Simulation summary

Formula	System	Functional	Remark	Result
gaseous SbMe(NEt2)	name: (diethylamido)(methyl)antimony	ωB97M-V//ωB97X-D3(BJ)	not checked against measurements	adiabatic ionization potential 6.28 eV
gaseous CoH(cod)	name: (1,5-cyclooctadiene)hydridocobalt	ωB97M-V//ωB97X-D3(BJ)	not checked against measurements; a ground state's spin is unsure; spin-contaminated	adiabatic IE with rearrangement upon ionization 6.34 eV; adiabatic electron affinity 0.44 eV